According to DFT (PBEsol), the band of the Ge-H stretch of GeH3 bonded to Si (one mode per cell) at the reacting site after the step GeH4(g) → GeH3* + H* (at the two atoms of one dimer (bare Si and bare Si)) on clean Si0.75Ge0.25(001)-2×1 (2.4 nm² cell) (remark: the product may have lower forms) has a mean length of the stretching bonds of 1.536 Å.
According to DFT (PBEsol), the band of the Si-O stretch of O bonded to Hf and Si (mixed with the Hf-O stretch of O bonded to Hf and Si; one mode per cell) at the reacting site before the step O-HfCl3* + NH3 → O-HfCl2(NH2)* + HCl (earlier: HfCl4 binds at O-H and loses Cl as HCl) on α-cristobalite SiO2(101) with 4.9 single silanols per nm² (1.6 nm² cell) has a mean length of the stretching bonds of 1.629 Å.
According to DFT (PBEsol), the band of the antisymmetric C-H stretch of CH3 bonded to N (the lower in wavenumber of 2 such; one mode per cell) at the reacting site after the step N-H* + SiMe2(NMe2)2 → N-SiMe(NMe2)2* + CH4 on β-Si$_3$N$_4$(0001) surface terminated with 6.0 NH$_2$ and 6.0 NH per nm² (lateral cell size 1.5 nm²) (remark: the product may have lower forms) has a mean length of the stretching bonds of 1.111 Å.
According to rev-vdW-DF2, the band of the symmetric Si-Cl stretch of Cl bonded to Si (mixed with the Si-Si stretch of SiH bonded to two Cl and Si; one mode per cell) at the reacting site after the step SiH2Cl2(g) → SiHCl2* + H* (at the two atoms of one dimer (bare Si and bare Si)) on clean Si0.25Ge0.75(001)-2×1 (lateral cell size 2.5 nm²) (remark: the product may have lower forms) has a mean length of the stretching bonds of 2.076 Å.
According to rev-vdW-DF2, the band of the Ge-H stretch of GeH bonded to three Ge (3 modes per cell) at the reacting site before the step Ge-H* + MoO2Cl2 → Ge-MoO2Cl* + HCl on H-terminated Ge(100)-(2×1) (one H per dimer atom) (lateral cell size 1.3 nm²) has a mean length of the stretching bonds of 1.557 Å.
At the DFT (PBEsol) level, the band of the O-H stretch of hydrogen-bonded OH bonded to two Al (the lower in wavenumber of 2 such; one mode per cell) at the reacting site after the step O-H* + O-MoF5* → (O)2MoF4* + HF (earlier: MoF6 binds at O-H and loses F as HF) on hydroxyl-terminated α-Al$_2$O$_3$(0001) (15.3 μ-OH/nm²) (lateral cell size 1.4 nm²) (remark: the product may have lower forms) shows a mean length of the stretching bonds of 0.990 Å.
At the rev-vdW-DF2 level, the band of the Si-H stretch of SiH bonded to three Si (3 modes per cell) at the reacting site after the step SiH2Cl2(g) → SiHCl2* + H* (at two neighbouring top atoms (bare Si and bare Si)) on otherwise H-terminated Si(111) (lateral cell size 1.2 nm²) (remark: the product may have lower forms) shows a mean length of the stretching bonds of 1.504 Å.
According to rev-vdW-DF2, the band of the O-H stretch of hydrogen-bonded OH bonded to two Hf (one mode per cell) at the reacting site after the step O-H* + O-HfCl3* → (O)2HfCl2* + HCl (earlier: HfCl4 binds at O-H and loses Cl as HCl) on hydroxylated m-HfO$_2$(-111) surface (OH coverage: 2.3 nm⁻² terminal, 2.3 nm⁻² bridging) (lateral cell size 1.3 nm²) (remark: the product may have lower forms) has a mean length of the stretching bonds of 1.011 Å.
According to rev-vdW-DF2, the band of the Ge-H stretch of GeH bonded to two Ge and Si (one mode per cell) at the reacting site before the step Si-H* + Hf(NMe2)4 → Si-Hf(NMe2)3* + HNMe2 on H/Si$_{0.5}$Ge$_{0.5}$(100)-(2×1) with two H per dimer (one on each atom) (lateral cell size 1.2 nm²) (remark: one random arrangement of the alloy) has a mean length of the stretching bonds of 1.556 Å.
According to rev-vdW-DF2, the band of the Si-N stretch of N bonded to three Al and Si (mixed with the skeletal bend at Al bonded to four N; one mode per cell) at the reacting site after the step SiMe3(NMe2) → SiMe3* + NMe2* on bare AlN(10-10) (lateral cell size 0.9 nm²) (remark: the product may have lower forms) has a mean length of the stretching bonds of 1.790 Å.
According to DFT (PBEsol), the band of the Ga-H stretch of GaH bonded to three N (one mode per cell) at the reacting site before the step H* + H* → H2(g) (at two bonded surface atoms (Ga-H and N-H)) on otherwise clean GaN(10-10) (lateral cell size 1.3 nm²) has a mean length of the stretching bonds of 1.552 Å.
At the r²SCAN+rVV10 level, the band of the C-H stretch of CH bonded to three Si (2 modes per cell) at the reacting site before the step H* + H* → H2(g) (at two neighbouring atoms of a step's edge (C-H and C-H); with very narrow terraces) on hydrogen-terminated 4H-SiC(0001) surface with bilayer-high steps (lateral cell size 2.6 nm²) shows a mean length of the stretching bonds of 1.101 Å and a Cartesian force constant between the bond's two atoms (along the bond) of 29.2 eV/Å².